First-principles data

## W substituting for Sc at the Σ11 (113)[1-10] symmetric tilt grain boundary in L12 Al3Sc, 1.81 solute atoms per nm²
r2SCAN results
nearest-neighbour W–Al spacing (minimum): 2.65 Å
nearest-neighbour W–Sc spacing (minimum): 2.92 Å
Bader-analysis charge state of the tungsten solute (negative = electrons gained): -2.66 e
grain boundary expansion relative to the clean boundary, measured along the boundary normal: -0.10 Å

## O_i in a-In-Ga-Zn-O (In:Ga:Zn = 2:3:1), mean over sites
HISS + transition-state theory with r²SCAN prefactors results
remark: a learned potential made the glass; not checked against measurements; it may sooner change its charge at most sites; a lower hop is often missed
log10(rate/s⁻¹) of O-O bond migration to a new O pair, lowest barrier, q = 0, T = 100 °C: -10.6
log10(rate/s⁻¹) of O-O bond migration to a new O pair, lowest barrier, q = 0, T = 250 °C: -3.9
log10(rate/s⁻¹) of O-O bond migration to a new O pair, lowest barrier, q = 0, T = 400 °C: -0.1